According to DFT-r2SCAN, an O atom (of a hydroxyl; neighbours Zn at 2.04 Å (which has 5 O), Zn at 2.15 Å (3 O), In at 2.51 Å (6 O); H at 0.993 Å; 0.99 Å from the defect) at interstitial H (charge -1; as a hydroxyl; nearest metals Zn at 2.2 Å, Zn at 2.4 Å, Zn at 2.5 Å, In at 3.0 Å and In at 3.1 Å) in a-In–Ga–Zn–O with cation ratio In:Ga:Zn = 3:2:1 (remark: such values missed their lab check; a learned potential made the glass; the structure isn't a minimum in HSE06; it may ionize in a larger cell; metals trap two of the electrons, and in HSE06 such forms are almost never as stable as charge +1) has a nuclear quadrupole coupling constant C_Q of ¹⁷O of -4.43 MHz and a quadrupolar asymmetry of 0.54.

According to HSE06 (relaxed in HSE06), oxygen interstitial defect in amorphous In-Ga-Zn oxide of metal composition In:Ga:Zn = 4:2:3 (remark: a learned potential made the glass; not checked against measurements; it may sooner change its charge at most sites; a lower hop is often missed) has a standard deviation over sites of the lowest single-hop barrier (charge 0, the O-O bond passes to another pair of O) of 0.23 eV.

At the DFT-r2SCAN level, an O atom (bonded to 2 In and 2 Zn; 3.25 Å from the defect) at an O vacancy (charge 0; the missing O was bonded to 3 In and 1 Ga; nearest metals In at 1.5 Å, Ga at 1.8 Å, In at 2.3 Å, In at 2.4 Å and Zn at 3.0 Å) in a-In–Ga–Zn–O with cation ratio In:Ga:Zn = 3:1:2 (remark: such values missed their lab check; a learned potential made the glass; it may ionize in a larger cell) shows a nuclear quadrupole coupling constant C_Q of ¹⁷O of 1.55 MHz and a quadrupolar asymmetry of 0.86.

At the HSE06 on r²SCAN geometries level, an In atom (bonded to 5 O; 3.65 Å from the defect) at an O vacancy holding two H (charge +2; as one H on metal and a hydroxyl; the missing O was bonded to 2 In and 1 Ga; nearest metals Ga at 1.9 Å, In at 2.2 Å, In at 2.2 Å, In at 3.4 Å and In at 3.7 Å) in indium gallium oxide (amorphous, 2 In per 1 Ga) (remark: such values missed their lab check, which had only other elements; a learned potential made the glass) shows a ¹¹⁵In quadrupole coupling C_Q (eQV_zz/h) of 337 MHz.

According to DFT-HSE06, an As vacancy near the interface of In0.5Ga0.5As strained in-plane to the InP(001) lattice (distance into In0.5Ga0.5As from interface 1: 0.8 Å, first coordination shell of 1 Ga and 3 In) (remark: one site in one model) has a net spin magnetic moment in charge state 0 of 1 Bohr magnetons, a R_min(In-In) across the vacancy (charge 0) of 3.13 angstrom and a largest atomic Hirshfeld spin population, on In, charge state 0 of 0.30 Bohr magnetons.

According to DFT-HSE06, a N_O-Mo_In pair in bixbyite indium(III) oxide (Ia-3, no. 206) (charge +1, spin 1/2, on the In site with 6 O at a mean 2.19 Å, about C1 symmetry, nucleus: In with 6 O at 2.12 to 2.27 Å, 3.4 Å from the atom with the most spin) (remark: the isotropic part lacks core polarization) has a ¹¹⁵In isotropic hyperfine constant of 196 MHz and an anisotropic ¹¹⁵In hyperfine interaction constant b (A∥ = a + 2b) of 4.27 MHz.

According to ωB97M-V/SMD//B3LYP-D4 with no outer waters, the aqueous conversion of [Sc(C2O4)(OH)(H2O)4] (pentagonal bipyramidal, singlet, ligand bound by 2 carboxyl O) to [Sc(C2O4)(OH)(H2O)3] (octahedral, singlet, ligand bound by 2 carboxyl O) (balanced by liquid water; ligand, in any protonation state: oxalate) (remark: not checked against measurements) has a Gibbs energy change under standard-state conditions at 25 °C of -4.7 kJ/mol.

According to HSE06 on r²SCAN geometries, an O atom (bonded to 1 Ga and 2 Zn; 2.35 Å from the defect) at an O vacancy holding two H (charge +2; as one H on metal and a hydroxyl; the missing O was bonded to 1 Ga and 2 Zn; nearest metals Ga at 1.9 Å, Zn at 2.0 Å, Zn at 2.5 Å, Ga at 3.3 Å and Zn at 3.4 Å) in a-In–Ga–Zn–O with cation ratio In:Ga:Zn = 1:1:2 (remark: such values missed their lab check; a learned potential made the glass) has a nuclear quadrupole coupling constant C_Q of ¹⁷O of 4.61 MHz.